Computed values

## Hf5NbN6 [C2/m]
SevenNet-0 (machine-learned potential) results
volume: 11.6 Å³ per atom

## CoNiSi$_{4}$ [P4/mmm], (101) surface plane, 9.3 Å film
PBEsol results
density of states within about 0.2 eV of the Fermi level: 0.230 states/eV per atom

## InGa$_{2}$Al$_{3}$P$_{6}$ [Cm]
PBE results
density: 3.326 g/cm³
mean distance to the nearest neighbour: 2.393 Å
lattice constant a: 6.832 Å
lattice constant b: 11.84 Å
lattice constant c: 6.824 Å
β of the conventional cell: 109.5 °

## W$_{2}$MoC$_{3}$ [P$\bar{6}$m2], neutral tungsten antisite on the molybdenum site, 24-atom cell
PBE results
density of states within about 0.4 eV of the Fermi level: 0.175 states/eV per atom

## epsilon-TaN [P$\bar{6}$2m], (10$\bar{1}$0) surface plane, 10.5 Å film
PBEsol results
work function: 3.89 eV
experimental value: TaN (phase not stated): work function 4.3 eV (film, approximate, gate metal)

## CoCu$_{2}$ [P$\bar{3}$m1], (0001) surface plane, 12.7 Å film
revPBE results
work function: 4.70 eV

## Fe$_{2}$Ni$_{3}$Al$_{5}$ [C2/m]
PET-OMat-S (machine-learned potential) results
bulk modulus: 165 GPa

## cubic CdS [F$\bar{4}$3m], (110) surface plane, 4.2 Å film
PW91 results
electron affinity: 3.83 eV
experimental value: CdS (P63mc): electron affinity 4.5 eV (approximate value)

## ordered Ga$_{0.75}$Al$_{0.25}$N [P3m1], carbon incorporated on the nitrogen sublattice (site 1 of 4), 1 in 16
PET-OMat-S (machine-learned potential) results
substitution energy: 3.87 eV

## TiCoSi [P$\bar{6}$2m], (10$\bar{1}$0) surface plane, 10.4 Å film
PBE results
density of states within about 0.2 eV of the Fermi level: 1.040 states/eV per atom

## zincblende CdTe, (110) surface plane, 11.7 Å film
PBE results
surface energy: 0.21 J/m²

## Pd [Fm-3m], (001) surface, 9.8 Å film
revPBE results
remark: doubtful: it includes the strain energy of another functional's geometry
surface energy: 1.36 J/m²
experimental value: Pd (fcc, Fm-3m): mean surface energy 2.1 J/m²